DFT results

When a substitutional Ge impurity at the As site in a sheet of boron arsenide (substitution level 1/16) is calculated with MACE-MPA-0 (machine-learned potential), the substitution energy E_sub is 0.84 eV.